First-principles data

1. As-doped ZnSe (F-43m, 6.9×10²⁰ cm⁻³, 3.12% of Se sites substituted), periodic dopants in the neutral charge state, lattice vectors of the r2SCAN-relaxed undoped host, spin-orbit effects omitted: LAK on r²SCAN geometries (remark: not checked against measurements) depth of EF below the valence-band edge for rigid undoped-host bands with the same hole count 0.141 eV, Fermi-level DOS of the undoped crystal in the rigid-band approximation (RBA) at the same hole density p 7.4e+21 per eV per cm³
2. Si-doped GaSb (F-43m, 5.5×10²⁰ cm⁻³, 3.12% of Sb sites substituted), neutral dopants in a periodic supercell, lattice constants fixed at the undoped r2SCAN+rVV10 values, without SOC: r2SCAN (remark: not checked against measurements) depth of EF below the valence-band edge for rigid undoped-host bands with the same hole count 0.254 eV, Fermi-level DOS of the undoped crystal in the rigid-band approximation (RBA) at the same hole density p 3.4e+21 per eV per cm³
3. BAs (F-43m) with a substitutional zinc concentration of 2.3×10²¹ cm⁻³ (6.25% of the boron sublattice), periodic dopants in the neutral charge state, lattice vectors of the r2SCAN-relaxed undoped host, spin-orbit effects omitted: r2SCAN (remark: not checked against measurements; the Fermi level is uncertain) depth of the Fermi level below the VBM 0.522 eV, CBM position above EF 1.658 eV
4. ZnSe (F-43m) with As on 6.25% of the Se sites (1.4×10²¹ cm⁻³), periodic array of neutral dopants, at the undoped r2SCAN lattice, no spin-orbit coupling: r2SCAN (remark: not checked against measurements) depth of the Fermi level below the VBM 0.164 eV, CBM position above EF 1.874 eV
5. B-substituted Si3Ge (P-4m2, 0.521% of Si atoms replaced, dopant density 1.9×10²⁰ cm⁻³), ordered alloy, periodic array of neutral dopants, site next to 4 Si, undoped r2SCAN lattice, site symmetry -42m, no SOC: r2SCAN (remark: not checked against measurements; another form is close in energy, and other methods may prefer it) depth of EF below the valence-band edge for rigid undoped-host bands with the same hole count 0.124 eV, Fermi-level DOS of the undoped crystal in the rigid-band approximation (RBA) at the same hole density p 2.6e+21 per eV per cm³
6. Cu-doped CdTe (F-43m, 9.0×10²⁰ cm⁻³, 6.25% of Cd sites substituted), neutral dopants in a periodic supercell, lattice constants fixed at the undoped r2SCAN+rVV10 values, without SOC: TASK on r²SCAN geometries (remark: not checked against measurements) VBM position above EF in the charged, jellium-compensated undoped cell with the same hole count 0.198 eV
7. Li-doped CdTe (F-43m, 9.0×10²⁰ cm⁻³, 6.25% of Cd sites substituted), neutral dopants in a periodic supercell, lattice constants fixed at the undoped r2SCAN+rVV10 values, without SOC: LAK on r²SCAN geometries (remark: not checked against measurements) depth of EF below the valence-band edge for rigid undoped-host bands with the same hole count 0.197 eV, Fermi-level DOS of the undoped crystal in the rigid-band approximation (RBA) at the same hole density p 7.2e+21 per eV per cm³
8. cubic BN (F-43m) with a 3.12% Be fraction on the B sublattice (2.7×10²¹ cm⁻³), periodic dopants in the neutral charge state, lattice vectors of the r2SCAN-relaxed undoped host, spin-orbit effects omitted: HSE06 on r²SCAN geometries (remark: not checked against measurements) depth of the Fermi level below the VBM 0.314 eV, CBM position above EF 5.993 eV
9. ZnTe (F-43m) with a substitutional antimony concentration of 1.1×10²¹ cm⁻³ (6.25% of the tellurium sublattice), neutral dopants in a periodic supercell, lattice constants fixed at the undoped r2SCAN+rVV10 values, without SOC: TASK on r²SCAN geometries (remark: not checked against measurements) depth of the Fermi level below the VBM 0.201 eV, CBM position above EF 2.689 eV